Simulation summary

| Compound | Space group | Case | Functional | Result |
|---|---|---|---|---|
| PdRhSe3 | R-3 | Sc substituting for Rh, 1 in 6 | r2SCAN | density of electronic states g(E) within roughly 0.4 eV on either side of the Fermi level 0.527 states/eV per atom |
| C3 La2 Mo1 W1(010) surface | No. 8 | film 8.5 angstroms in thickness | HISS | density of electronic states g(E) within roughly 0.2 eV on either side of the Fermi level 0.316 states/eV per atom |
| Co2B | I4/mcm | Ti substituting for Co, 1 in 16 | PBEsol+DMFT | maximum PM-phase persistent d-shell moment 0.557 Bohr magnetons; maximum short-time (τ = 0) d-shell moment 1.578 Bohr magnetons |
| Ru2 Si2 Yb1 | No. 139 | - | PBEsol | V/N 16.2 Å³/atom |
| O4 Sn1 Sr2 | No. 138 | substitutional lead on the tin site (PbSn), 1 of 4 replaced | SevenNet-l3i5+D3(BJ) (machine-learned potential) | substitutional energy 2.88 eV |
| Nb2 Ta2 Ti1(100) surface | No. 12 | film 20.0 angstroms in thickness | r2SCAN | specific surface energy 2.83 J m⁻² |
| scheelite-type YVO4 | No. 88 | substitutional iron on the vanadium site (Fe(V)), 1 of 4 replaced | PBEsol+SOC | net spin magnetisation per cell 2.994 Bohr magnetons; largest on-site spin moment 2.103 Bohr magnetons; maximum magnitude of the site-projected orbital moment 0.034 Bohr magnetons |
| alpha-Ge3N4 | - | substitutional copper on the germanium site (CuGe) (site 2 of 2), 1 of 12 replaced | r2SCAN | substitutional energy 4.86 eV |